Simulation summary

bulk diffusion of Au in Ir by PBEsol (remark: the same calculation in r2SCAN missed its lab check) -> migration barrier of the pair of substitutional Au and a vacancy on Ir sites 2.77 eV